Calculated properties

Task: estimate the SevenNet-0 (machine-learned potential) result for TaTiRu3Co3 [P-4m2].
Answer: bulk elastic modulus 217 GPa

Q: What does optB88-vdW give for TiMo3 [Fm-3m] (at 5 GPa)?
A: The bulk elastic modulus is 242 GPa.

Task: estimate the r2SCAN result for Ti2MoNi [P4/mmm].
Answer: bulk elastic modulus 171 GPa

Q: What does PBEsol give for YInHf2O7 [Imma] (on the lattice of YInIr2O7)?
A: The bulk elastic modulus is 254 GPa.

Q: What does PET-MAD-S 1.6 (machine-learned potential) give for Na2TlInBr4 [Imma]?
A: The bulk elastic modulus is 21 GPa.

Q: What does SevenNet-0 (machine-learned potential) give for RuCo4Ni3 [Pmm2]?
A: The bulk elastic modulus is 236 GPa.

Q: What does PET-OMat-S (machine-learned potential) give for Na2SnCl4 [Cmmm] (on the lattice of Na2SnBr4)?
A: The bulk elastic modulus is 7 GPa.

Q: What does PBEsol give for NbV5 [P-3m1]?
A: The bulk elastic modulus is 192 GPa.

Q: What does PET-OMat-S+D3(BJ) (machine-learned potential) give for ordered Hg0.8Mg0.2Se0.8Te0.2 [Imm2]?
A: The bulk elastic modulus is 45 GPa.

Q: What does r2SCAN give for ZrAgAl [P-62m]?
A: The bulk elastic modulus is 122 GPa.

Task: estimate the PBEsol result for PbTiTeO6 [P-6c2].
Answer: bulk elastic modulus 102 GPa

Task: estimate the PET-OMat-S (machine-learned potential) result for NbMo3 [Immm].
Answer: bulk elastic modulus 231 GPa